Zn3SSe2 in Cc, #9, chlorine on the sulfur site (ClS), 1 of 6 replaced | HSE06 (remark: doubtful: it includes the strain energy of another functional's geometry) | ΔE_sub 1.96 eV
B1 lead monosulfide, tungsten on the lead site (WPb), 1 of 16 replaced | LDA (remark: doubtful) | ΔE_sub 3.35 eV
Y6MoO12 in R-3, #148, hafnium on the yttrium site (HfY), 1 of 12 replaced | r2SCAN (remark: doubtful: two programs disagree under PBEsol) | ΔE_sub -0.12 eV
FeSi-type PtAl, tantalum on the platinum site (TaPt), 1 of 32 replaced | r2SCAN | ΔE_sub 3.45 eV
Cu2CdSiSe4 in Pmn2_1, #31, tellurium on the copper site (TeCu), 1 of 8 replaced | PBEsol | ΔE_sub 2.09 eV
cubic antiperovskite Ca3GeO, tantalum on the calcium site (TaCa), 1 of 24 replaced | mBEEF (remark: doubtful: it includes the strain energy of another functional's geometry) | ΔE_sub 4.36 eV
La2PtPd3Al4 in P-4m2, #115, nickel on the aluminum site (NiAl) (site 2 of 3), 1 of 16 replaced | r2SCAN+rVV10 | ΔE_sub 1.41 eV
CuAlSSe in Cc, #9, phosphorus on the sulfur site (PS), 1 of 10 replaced | TM (remark: doubtful: it includes the strain energy of another functional's geometry) | ΔE_sub 1.82 eV
La3AuS6 in P-1, Y substituting for La (7-fold site), 1 in 9 | AM05 (remark: doubtful: it includes the strain energy of another functional's geometry) | ΔE_sub 0.29 eV
Sn2ZrF8 in C2/m, #12, bismuth on the tin site (BiSn), 1 of 6 replaced | r2SCAN+rVV10 (remark: doubtful: it includes the strain energy of another functional's geometry) | ΔE_sub 1.56 eV
Ca2IrInN in P4/mmm, #123, carbon on the nitrogen site (CN), 1 of 6 replaced | PBEsol | ΔE_sub 1.12 eV
PtCuTe4 in P2/m, #10, cobalt on the copper site (CoCu), 1 of 8 replaced | LDA (remark: doubtful: it includes the strain energy of another functional's geometry) | ΔE_sub -0.84 eV
Sc2FeCo3 in R-3m, #166, hafnium on the scandium site (HfSc), 1 of 8 replaced | rVV10 (remark: doubtful: it includes the strain energy of another functional's geometry) | ΔE_sub -0.05 eV
Ba2AuAg3Sn4 in P-4m2, #115, indium on the gold site (InAu), 1 of 4 replaced | r2SCAN | ΔE_sub 0.08 eV
GeSb2Se2Te2 in Cm, #8, iodine on the tellurium site (ITe) (next to 3 Sb), 1 of 12 replaced | PET-OMat-S (machine-learned potential) (remark: doubtful: it includes the strain energy of another functional's geometry) | ΔE_sub 0.16 eV
Mg2Fe3P in R-3m, #166, ruthenium on the iron site (RuFe), 1 of 12 replaced | r2SCAN+rVV10 (remark: not the ground state) | ΔE_sub -0.56 eV
Ru2B3 in P6_3/mmc, #194, osmium on the ruthenium site (OsRu), 1 of 16 replaced | PET-OMat-S (machine-learned potential) | ΔE_sub 0.12 eV
SrZn11 in I4_1/amd, #141, cadmium on the zinc site (CdZn) (site 1 of 3), 1 of 22 replaced | r2SCAN+SOC (remark: doubtful: it includes the strain energy of another functional's geometry) | ΔE_sub 0.00 eV
In2Ga2P3As in Cm, #8, lead on the indium site (PbIn) (next to 4 P), 1 of 8 replaced | vdW-DF (remark: doubtful: it includes the strain energy of another functional's geometry) | ΔE_sub 1.38 eV
Heusler Rh2CuSn in Fm-3m, Pt substituting for Rh, 1 in 16 | r2SCAN+SOC | ΔE_sub 0.00 eV
PdIn in P6/mmm, #191, magnesium on the indium site (MgIn) (site 2 of 2), 1 of 18 replaced | PBEsol (remark: doubtful) | ΔE_sub -0.11 eV
ordered In0.6Ga0.4Sb in F222, #22, germanium on the antimony site (GeSb) (site 3 of 3), 1 of 15 replaced | PET-OMAD-S+D3(BJ) (machine-learned potential) | ΔE_sub 0.58 eV
Sc3ZrSn2N2 in P3m1, #156, molybdenum on the zirconium site (MoZr), 1 of 4 replaced | r2SCAN+SOC (remark: doubtful: it includes the strain energy of another functional's geometry) | ΔE_sub 2.41 eV
In2GaPAs2 in Pm, S substituting for As (site 4 of 4), 1 in 8 | LDA (remark: doubtful: it includes the strain energy of another functional's geometry) | ΔE_sub -0.41 eV
InGaZnO4 in R3m, Ge substituting for Zn, 1 in 4 | r2SCAN | ΔE_sub 2.51 eV
SrCa2WN4 in Pmn2_1, #31, barium on the strontium site (BaSr), 1 of 4 replaced | BLYP (remark: doubtful: it includes the strain energy of another functional's geometry) | ΔE_sub 0.34 eV
ε-titanium(II) oxide, gadolinium on the titanium site (GdTi) (6-fold site), 1 of 18 replaced | r2SCAN (remark: doubtful: it includes the strain energy of another functional's geometry) | ΔE_sub 0.78 eV
BaAg2SiSe2Te2 in C2, #5, bismuth on the selenium site (BiSe), 1 of 8 replaced | r2SCAN | ΔE_sub 2.14 eV
TaRu6Al5 in C2/m, #12, nickel on the ruthenium site (NiRu) (next to 7 Al, 6 Ru and 1 Ta), 1 of 18 replaced | LDA (remark: doubtful: it includes the strain energy of another functional's geometry) | ΔE_sub -0.22 eV
CuCdAlTe3 in Cm, #8, mercury on the copper site (HgCu), 1 of 6 replaced | LDA (remark: doubtful: it includes the strain energy of another functional's geometry) | ΔE_sub 0.79 eV
Sc4IrPt2Zn in R-3m, La substituting for Sc (8-fold site), 1 in 16 | optPBE-vdW | ΔE_sub 1.07 eV
Ga2Si2O7 in P2_1/c, #14, lead on the gallium site (PbGa), 1 of 8 replaced | HSE06 | ΔE_sub 3.95 eV